DyPt2Si2 (I4/mmm), (101) surface by r²SCAN -> surface energy per unit area 1.41 J/m^2
Cu2GaGeLa (P4/nmm), (104) surface by r²SCAN -> surface energy per unit area 1.31 J/m^2
Hf3ZrC2 (R-3m), (01-15) surface by r²SCAN -> surface energy per unit area 2.43 J/m^2
chalcopyrite-type GeP2Zn, (211) surface by r2SCAN+rVV10 -> surface energy per unit area 1.12 J/m^2
C2MoY (Pnma), (101) surface by r²SCAN -> surface energy per unit area 1.64 J/m^2
PdTi4Zn (P4/mmm), (103) surface by r²SCAN -> surface energy per unit area 1.98 J/m^2
CdCu2S3SeSi (Cm), (010) surface by r²SCAN -> surface energy per unit area 0.60 J/m^2
Ag4Au4Pd (I4/mmm), (301) surface by r²SCAN -> surface energy per unit area 0.99 J/m^2
thortveitite-type O7V2Zn2, (110) surface by r²SCAN -> surface energy per unit area 0.48 J/m^2
Ag2CdSSnTe3 (Cm), (11-1) surface by r²SCAN -> surface energy per unit area 0.32 J/m^2
Ti3NiO (Cmcm), (010) surface, no spin by GGA-PBEsol -> surface energy per unit area 2.02 J/m^2
C2F6 (C2/m), (001) surface by r2SCAN+D4 -> surface energy per unit area 0.06 J/m^2
O10Sn3Ti2 (P21), (110) surface by r²SCAN -> surface energy per unit area 1.21 J/m^2
SiSn3Zr5 (P63/mcm), (11-22) surface by r²SCAN -> surface energy per unit area 1.61 J/m^2
CuAu-I-type GaSb0.5As0.5, (210) surface by r²SCAN -> surface energy per unit area 0.69 J/m^2
BeMgSe2 (I-42d), (110) surface by r²SCAN -> surface energy per unit area 0.51 J/m^2
half-Heusler PtSbY, (110) surface by r²SCAN -> surface energy per unit area 1.24 J/m^2
CoCuGe2Mn (Pmma), (010) surface by GGA-PBEsol -> surface energy per unit area 1.61 J/m^2
Tb3CuSnS7 (P63), (10-12) surface by r²SCAN (remark: may be polar) -> surface energy per unit area 0.73 J/m^2
Ni3Sn-type InTi3, (10-10) surface by r²SCAN -> surface energy per unit area 1.80 J/m^2
La2Ir5B4 (Fmmm), (010) surface by r²SCAN -> surface energy per unit area 1.78 J/m^2
BCe2Pt2Rh4 (I4/mmm), (101) surface by r²SCAN -> surface energy per unit area 1.75 J/m^2
Hf2NiAl8 (P4/mmm), (113) surface, no spin by r²SCAN -> surface energy per unit area 1.22 J/m^2
Fe13Ge2 (C2/m), (20-3) surface by r²SCAN -> surface energy per unit area 2.27 J/m^2
In3AlP4 (P-43m), (210) surface by r²SCAN -> surface energy per unit area 1.04 J/m^2
realgar (As4S4) (P21/c), (100) surface by r2SCAN+rVV10 -> surface energy per unit area 0.17 J/m^2
NaBaPS4 (P21/m), (012) surface by r2SCAN+rVV10 -> surface energy per unit area 0.30 J/m^2
LiYAsH (P4/nmm), (001) surface by r2SCAN+rVV10 -> surface energy per unit area 1.11 J/m^2
Al2CoMn (P4/mmm), (103) surface by r²SCAN -> surface energy per unit area 1.99 J/m^2
Rh2Sr (Fd-3m), (331) surface by r²SCAN -> surface energy per unit area 1.30 J/m^2
CuMnS2Tl (I-4m2), (001) surface by r²SCAN -> surface energy per unit area 0.20 J/m^2
ErIrIn (P-62m), (10-10) surface by r²SCAN -> surface energy per unit area 1.42 J/m^2